Computed values

Q: What does DFT-r2SCAN give for TaTiNb2O8 (Pmmm)?
A: The mean separation ⟨d⟩ between titanium and its 6 closest neighbors is 2.027 Å.

Q: What does DFT-PBEsol give for Mg2Hf2ZrTiO10 (Cm)?
A: The mean separation ⟨d⟩ between titanium and its 6 closest neighbors is 2.002 Å and the mean separation ⟨d⟩ between zirconium and its 6 closest neighbors is 2.095 Å.

Task: estimate the DFT-PBEsol result for ordered Hf0.25Ti0.25Zr0.5O2 (C222, no. 21).
Answer: mean separation ⟨d⟩ between titanium and its 6 closest neighbors 1.976 Å

Q: What does DFT-PBEsol give for TiGeO4 (Pnc2, no. 30)?
A: The mean separation ⟨d⟩ between titanium and its 6 closest neighbors is 1.968 Å.

Task: estimate the DFT-PBEsol result for Ta2TiC3 (Immm).
Answer: mean separation ⟨d⟩ between titanium and its 6 closest neighbors 2.188 Å

Task: estimate the DFT-PBE result for ordered Hf0.5Ti0.5SnS4 (C2/m, no. 12).
Answer: mean separation ⟨d⟩ between titanium and its 6 closest neighbors 2.471 Å and mean separation ⟨d⟩ between hafnium and its 6 closest neighbors 2.566 Å

Q: What does DFT-PBEsol give for HfZrTiGeO8 (P2, no. 3)?
A: The mean separation ⟨d⟩ between titanium and its 6 closest neighbors is 1.974 Å and the mean separation ⟨d⟩ between germanium and its 6 closest neighbors is 1.922 Å.

Q: What does DFT-r2SCAN give for Nb2TiMoS8 (Pm, no. 6)?
A: The mean separation ⟨d⟩ between titanium and its 6 closest neighbors is 2.416 Å and the mean separation ⟨d⟩ between molybdenum and its 6 closest neighbors is 2.412 Å.

Task: estimate the PBE+D3(BJ) result for tetrachlorotitanium (P2/c, no. 13).
Answer: mean separation ⟨d⟩ between titanium and its 6 closest neighbors 2.373 Å

Q: What does DFT-PBE give for Hf4TiSnSiGeO16 (Pmmm)?
A: The mean separation ⟨d⟩ between titanium and its 6 closest neighbors is 2.034 Å.